DFT results

Compound, Symmetry, System, Functional, Remark, Result
HfTiGeSi3, C2, "(100) surface, 8.6 Å film", DFT-PBEsol, -, mean nearest-neighbour distance 2.550 Å; distance between the top and bottom atomic planes of the slab 6.508 Å; minimum interatomic distance 2.425 Å
ZnCdO2(010), "Pmn2_1, orthorhombic", 6.1-Å-thick slab, DFT-PBEsol, -, mean nearest-neighbour distance 1.928 Å; distance between the top and bottom atomic planes of the slab 4.991 Å; minimum interatomic distance 1.884 Å
cadmium chloride, "R-3m, rhombohedral", "free-standing 2D crystal, N = 5 layers", PBE+D3(BJ), -, mean nearest-neighbour distance 2.656 Å; thickness d from the bottommost to the topmost atom 26.42 Å; average spacing between adjacent layers 5.876 Å
bcc Fe, Im-3m, "(001) surface, 9.9 Å film", DFT-PBE, -, mean nearest-neighbour distance 2.441 Å; distance between the top and bottom atomic planes of the slab 8.515 Å; minimum interatomic distance 2.432 Å
rock-salt magnesium selenide(110), -, 3.9-Å-thick slab, DFT-PBE, -, mean nearest-neighbour distance 2.518 Å; distance between the top and bottom atomic planes of the slab 2.359 Å; minimum interatomic distance 2.518 Å
Al2NP(11-20), "P3m1, trigonal", 5.2-Å-thick slab, DFT-PBEsol, -, mean nearest-neighbour distance 1.967 Å; distance between the top and bottom atomic planes of the slab 4.324 Å; minimum interatomic distance 1.809 Å
Al2GaPAs2(11-20), "P3m1, trigonal", 5.9-Å-thick slab, DFT-PBEsol, -, mean nearest-neighbour distance 2.394 Å; distance between the top and bottom atomic planes of the slab 4.518 Å; minimum interatomic distance 2.325 Å
MnFeNi, P3m1, "(11-20) surface, 4.9 Å film", DFT-PBEsol, doubtful, mean nearest-neighbour distance 2.283 Å; distance between the top and bottom atomic planes of the slab 3.493 Å; minimum interatomic distance 2.250 Å
TiZr3N2(010), "Amm2, orthorhombic", 11.5-Å-thick slab, DFT-PBE, -, mean nearest-neighbour distance 2.178 Å; distance between the top and bottom atomic planes of the slab 10.50 Å; minimum interatomic distance 2.097 Å
ThCr2Si2-type Ba122(101), -, 7.5-Å-thick slab, DFT-PBEsol, doubtful, mean nearest-neighbour distance 2.460 Å; distance between the top and bottom atomic planes of the slab 5.564 Å; minimum interatomic distance 2.226 Å
zinc-blende cadmium telluride(110), "F-43m, cubic", 6.8-Å-thick slab, DFT (LDA), -, mean nearest-neighbour distance 2.743 Å; distance between the top and bottom atomic planes of the slab 4.929 Å; minimum interatomic distance 2.731 Å
ZrCaSi2(010), "Amm2, orthorhombic", 4.1-Å-thick slab, DFT-PBE, -, mean nearest-neighbour distance 2.621 Å; distance between the top and bottom atomic planes of the slab 2.944 Å; minimum interatomic distance 2.415 Å
wurtzite gallium phosphide(11-20), -, 7.7-Å-thick slab, DFT-PBEsol, -, mean nearest-neighbour distance 2.318 Å; distance between the top and bottom atomic planes of the slab 6.124 Å; minimum interatomic distance 2.296 Å
manganese(001), "Fm-3m, cubic", 14.0-Å-thick slab, DFT-PBE, doubtful, mean nearest-neighbour distance 2.445 Å; distance between the top and bottom atomic planes of the slab 12.12 Å; minimum interatomic distance 2.414 Å
MgHg2SeTe2(100), "I-4m2, tetragonal", 9.2-Å-thick slab, DFT-PBE, -, mean nearest-neighbour distance 2.730 Å; distance between the top and bottom atomic planes of the slab 7.438 Å; minimum interatomic distance 2.652 Å
AlMn2Y2Sb(010), "Amm2, orthorhombic", 3.9-Å-thick slab, DFT-PBEsol, -, mean nearest-neighbour distance 2.691 Å; distance between the top and bottom atomic planes of the slab 3.236 Å; minimum interatomic distance 2.484 Å
CuMnAl2(110), "P4/mmm, tetragonal", 7.9-Å-thick slab, DFT-PBEsol, -, mean nearest-neighbour distance 2.526 Å; distance between the top and bottom atomic planes of the slab 6.120 Å; minimum interatomic distance 2.498 Å
CaSrSi(010), "Pnma, orthorhombic", 9.8-Å-thick slab, DFT-PBEsol, -, mean nearest-neighbour distance 2.981 Å; distance between the top and bottom atomic planes of the slab 7.857 Å; minimum interatomic distance 2.853 Å
AlGaYN3(100), "P2_1, monoclinic", 5.1-Å-thick slab, DFT-PBE, -, mean nearest-neighbour distance 1.916 Å; distance between the top and bottom atomic planes of the slab 3.870 Å; minimum interatomic distance 1.833 Å
Pb5SeTe4(100), "C2/m, monoclinic", 19.8-Å-thick slab, DFT-PBE, -, mean nearest-neighbour distance 3.091 Å; distance between the top and bottom atomic planes of the slab 18.63 Å; minimum interatomic distance 2.825 Å
Co2FeAl, Fm-3m, "(110) surface, 6.0 Å film", DFT-PBEsol, -, mean nearest-neighbour distance 2.402 Å; distance between the top and bottom atomic planes of the slab 4.249 Å; minimum interatomic distance 2.382 Å
ZnCdTe2(11-20), "R3m, rhombohedral", 8.9-Å-thick slab, DFT-PBEsol, -, mean nearest-neighbour distance 2.644 Å; distance between the top and bottom atomic planes of the slab 7.460 Å; minimum interatomic distance 2.583 Å
GeSi2C2Sn(11-20), "P3m1, trigonal", 5.2-Å-thick slab, DFT-r2SCAN, -, mean nearest-neighbour distance 1.951 Å; distance between the top and bottom atomic planes of the slab 4.683 Å; minimum interatomic distance 1.563 Å
Co2Pd, Immm, "(001) surface, 15.8 Å film", DFT-PBEsol, -, mean nearest-neighbour distance 2.474 Å; distance between the top and bottom atomic planes of the slab 14.21 Å; minimum interatomic distance 2.456 Å